{"compound": "GeSbTe3", "space_group": "P-31m, trigonal", "method": "HSE06", "ΔE_f [eV/atom]": -0.11}
{"compound": "VTa3Sr4O12", "space_group": "R-3, rhombohedral", "method": "r2SCAN", "ΔE_f [eV/atom]": -3.20}
{"compound": "ordered Bi3Sb1.5As0.5", "space_group": "R3m, rhombohedral", "method": "HSE06+D3", "ΔE_f [eV/atom]": 0.01}
{"compound": "Cu5S2Cl3", "space_group": "C2, monoclinic", "method": "r2SCAN", "ΔE_f [eV/atom]": -0.48}
{"compound": "Y3Ca2N4", "space_group": "R-3m, rhombohedral", "method": "PBEsol", "ΔE_f [eV/atom]": -1.50}
{"compound": "SnNiLi2O4", "space_group": "P4122, tetragonal", "method": "r²SCAN+U", "ΔE_f [eV/atom]": -1.90}
{"compound": "GaTiSi", "space_group": "Cmcm, orthorhombic", "method": "r2SCAN", "ΔE_f [eV/atom]": -0.51}
{"compound": "ilmenite TiNiO3", "space_group": "R-3, rhombohedral", "measured": "formation enthalpy = -1201 kJ/mol, or -2.4904 eV/atom (298 K)", "method": "r2SCAN", "ΔE_f [eV/atom]": -2.48}
{"compound": "GeBr2", "space_group": "P42/mnm, tetragonal", "method": "HSE06", "ΔE_f [eV/atom]": -0.53}
{"compound": "Ag2Te3", "space_group": "R-3m, rhombohedral", "method": "r²SCAN+rVV10", "ΔE_f [eV/atom]": 0.01}
{"compound": "AgLaO2", "space_group": "R-3m, rhombohedral", "method": "r²SCANh", "ΔE_f [eV/atom]": -2.39}
{"compound": "In2KPTe2", "space_group": "P-4m2, tetragonal", "method": "r²SCAN+rVV10", "ΔE_f [eV/atom]": -0.66}